Crystal & Symmetry & Method & Result & measured \\
\hline
potassium triniobate (KNb$_3$O$_8$) & Cmcm & r2SCAN, of the electrons alone, at long wavelengths & refractive index 1.969; optical birefringence 0.224 & - \\
Na$_2$O$_3$Sn$_2$ & P1 & r2SCAN, of the electrons alone, at long wavelengths & refractive index 2.199; optical birefringence 0.305 & - \\
GeLi$_2$O$_6$Te & R3 & r2SCAN, of the electrons alone & refractive index 1.822; optical birefringence 0.189 & - \\
OsPS & P2$_1$/c & r2SCAN, of the electrons alone, at long wavelengths & refractive index 3.892; optical birefringence 0.151 & - \\
As$_2$CaCd$_2$ & P$\bar{3}$m1 & r2SCAN, of the electrons alone, at long wavelengths & refractive index 3.410; optical birefringence 0.106 & - \\
Na2SrTa2O7 & I4/mmm & r2SCAN, of the electrons alone, at long wavelengths & refractive index 1.964; optical birefringence 0.116 & - \\
Bi$_2$CdS$_4$ & C2/m & r2SCAN, of the electrons alone, at long wavelengths & refractive index 3.095; optical birefringence 0.389 & - \\
Hf$_2$N$_3$Na & Immm & r2SCAN, of the electrons alone, at long wavelengths & refractive index 2.852; optical birefringence 0.353 & - \\
bismuth oxyiodate (BiO(IO$_3$)) & Pca2$_1$ & r2SCAN, of the electrons alone, at long wavelengths & refractive index 2.311; optical birefringence 0.124 & - \\
Pt$_2$S$_3$Tl & P$\bar{3}$m1 & r2SCAN, of the electrons alone & refractive index 3.497 & - \\
AuS$_2$Sc & R$\bar{3}$m & r2SCAN, of the electrons alone & refractive index 2.674; optical birefringence 0.383 & - \\
monoclinic Ga2S3 & Cc & r2SCAN, of the electrons alone, at long wavelengths & refractive index 2.338; optical birefringence 0.060 & size of the birefringence 0.0239 (β, monoclinic, single crystal) \\
B$_2$O$_6$Pb$_3$ & R$\bar{3}$c & r2SCAN, of the electrons alone, at long wavelengths & refractive index 2.190; optical birefringence 0.268 & - \\
F$_7$HfIn & Amm2 & r2SCAN, of the electrons alone, at long wavelengths & refractive index 1.455; optical birefringence 0.062 & - \\
O7 Sb1 Sm3 & Amm2 & r2SCAN, of the electrons alone, at long wavelengths & refractive index 2.017; optical birefringence 0.023 & - \\
CaSiF6 & R-3 & r2SCAN, of the electrons alone, at long wavelengths & refractive index 1.373; optical birefringence 0.004 & - \\
AgInTe & Pnma & r2SCAN, of the electrons alone, at long wavelengths & refractive index 4.426; optical birefringence 0.493 & - \\
CNTl & R3m & r2SCAN, of the electrons alone, at long wavelengths & refractive index 1.970; optical birefringence 0.114 & CNTl (Pm-3m): refractive index 2.02 (at 589 nm) \\
Ca$_3$O$_{12}$Sc$_2$Ti$_3$ & R3 & r2SCAN, of the electrons alone, at long wavelengths & refractive index 2.129; optical birefringence 0.160 & - \\
LiO$_2$RbSn & C2/m & r2SCAN, of the electrons alone & refractive index 1.908; optical birefringence 0.270 & - \\
Nd$_2$O$_2$Se$_3$Ti & Cmcm & r2SCAN, of the electrons alone, at long wavelengths & refractive index 3.009; optical birefringence 0.660 & - \\
C$_4$CaN$_4$S$_4$Zn & C2 & r2SCAN, of the electrons alone, at long wavelengths & refractive index 1.787; optical birefringence 0.345 & - \\
lithium thioantimonate (Li$_3$SbS$_4$) & Pmn2$_1$ & r2SCAN, of the electrons alone, at long wavelengths & refractive index 2.031; optical birefringence 0.043 & - \\
Na2Ta4O11 & R-3c & r2SCAN, of the electrons alone, at long wavelengths & refractive index 2.183; optical birefringence 0.069 & - \\
tantalum borate (TaBO$_4$) & I4$_1$/a & r2SCAN, of the electrons alone, at long wavelengths & refractive index 2.302; optical birefringence 0.042 & - \\
copper(I) tetrabromoaluminate (CuAlBr$_4$) & P$\bar{4}$2c & r2SCAN, of the electrons alone & refractive index 1.831; optical birefringence 0.044 & - \\
La$_4$O$_{15}$SrTi$_4$ & P3c1 & r2SCAN, of the electrons alone, at long wavelengths & refractive index 2.297; optical birefringence 0.172 & - \\
BaLa$_2$O$_4$ & Fd$\bar{3}$m & r2SCAN, of the electrons alone, at long wavelengths & refractive index 1.930; optical birefringence 0.000 & - \\
HNa$_8$O$_{12}$P$_3$ & Pmn2$_1$ & r2SCAN, of the electrons alone, at long wavelengths & refractive index 1.463; optical birefringence 0.013 & - \\
CaAl2Si2-type BaCd2As2 & P-3m1 & r2SCAN, of the electrons alone, at long wavelengths & refractive index 3.440; optical birefringence 0.266 & - \\
molybdenum(VI) oxide-II & - & r2SCAN, of the electrons alone, at long wavelengths & refractive index 2.191; optical birefringence 0.394 & MoO3 (Pnma): refractive index 2.3 \\
AsFeSe & P2$_1$/c & r2SCAN, of the electrons alone & refractive index 4.801; optical birefringence 0.064 & - \\